Calculated properties

| crystal | case | theory | remark | result |
|---|---|---|---|---|
| clean Co(0001) surface | surface Co atom (bonded to H and 9 Co, and to Ge of the adsorbate; 0.1 Å above the adsorbate-free surface's top heavy atom; one of 3 alike) beside reacted GeH4 (split into GeH (on Co) and 3 × H (on Co)), at a coverage of 1.19/nm² | PBEsol ΔSCF on r2SCAN+rVV10 geometries | its lab check passed, but had no case like this; its calibration, in a metal, may not carry over; other products may be lower; about the mean of a spin-split line | Fermi-referenced Co 2p3/2 XPS binding energy calibrated to a single measured peak 778.23 eV |
| bare CoSi2(111), ending in a Si-Co-Si trilayer | surface Co atom (bonded to 7 Si, and to Si of the adsorbate; 0.5 Å below the adsorbate-free surface's top heavy atom) beside reacted SiH3(NEt2) (split into C4H12NSi (on Co and Si) and H (on Co and Si)), coverage 0.91 per nm² | RPBE ΔSCF on r2SCAN+rVV10 geometries | its lab check passed, but had no case like this; its calibration, in a metal, may not carry over; other products may be lower | Fermi-referenced Co 2p3/2 XPS binding energy calibrated to a single measured peak 778.80 eV |
| dried amorphous SiO2, with strained, exposed Si and 1.4 free OH per nm² | Co atom (in C7H5CoO2; bonded to 7 C, and to Si of the surface) of reacted CoCp(CO)2 (inserted into a surface Si-O bond), coverage 0.69 per nm² | r2SCAN ΔSCF on r2SCAN+rVV10 geometries | its lab check passed, but had no case like this; one small patch, and a learned potential made the glass; the surface is metastable, as it has a lower form; its calibration, in a metal, may not carry over; other products may be lower; less sure for a transition metal in a compound | Co 2p3/2 binding energy (referenced to the vacuum level of the adsorbate-free surface, calibrated to one measured line) 787.00 eV |
| Ru(0001) with one hcp-bound O atom per four top-layer Ru atoms (2×2 periodicity) | Co atom (bonded to 10 C) of intact adsorbed CoCp2, at a coverage of 0.99/nm² | r2SCAN ΔSCF on r2SCAN+rVV10 geometries | its lab check passed, but had no case like this; its calibration, in a metal, may not carry over; less sure for a transition metal in a compound | Fermi-referenced Co 2p3/2 XPS binding energy calibrated to a single measured peak 779.52 eV |
| clean Rh(111) surface | Co atom (bonded to 5 C; one of 2 alike) of intact adsorbed dicobalt hexacarbonyl tert-butylacetylene, at a coverage of 1.01/nm² | r2SCAN ΔSCF on r2SCAN+rVV10 geometries | its lab check passed, but had no case like this; its calibration, in a metal, may not carry over; at best metastable, as a reacted form is lower; less sure for a transition metal in a compound | Fermi-referenced Co 2p3/2 XPS binding energy calibrated to a single measured peak 779.52 eV |